First-principles data

## a-SiO2 in the dried state (surface concentration of free OH: 1.4/nm²) with Si sites that are strained and exposed, reaction O-H* + Hf(MeCp)2Me(OMe) → O-Hf(MeCp)2(OMe)* + CH4 (Hf(MeCp)2Me(OMe) = methoxo(methyl)bis(methylcyclopentadienyl)hafnium), 1.45 nm² periodic slab, gas held at 10 Pa
transition-state theory on optB88-vdW//r2SCAN+rVV10 results
remark: r2SCAN+rVV10 missed its lab check on sticking probabilities; one patch of a glass that a learned potential made; the slab has a lower form; with estimated vibrations
log10 k_fwd (k_fwd in s⁻¹, adsorbed reactant) at 250 °C: -2.6

## a-HfO2 with a surface OH coverage of 6.7 per nm², reaction O-H* + HfCp(NMe2)3 → O-Hf(C5H5)(NMe2)2* + HNMe2 (HfCp(NMe2)3 = (cyclopentadienyl)tris(dimethylamido)hafnium) at a full inhibitor layer of octylphosphonic acid (bound by OctPO3H2 + OH* → PC8H17O3* + H* + H2O; 5.0 per nm²), less one molecule per cell,, 1.19 nm² periodic slab, gas held at 10 Pa
transition-state theory on HSE06-D3(BJ)//r2SCAN+rVV10 results
remark: not checked against measurements; from a constrained structure, not a true saddle; one patch of a glass that a learned potential made; the reference layer relaxed to a lower form; with estimated vibrations
log10 k_fwd (k_fwd in s⁻¹, adsorbed reactant) at 250 °C: -65.8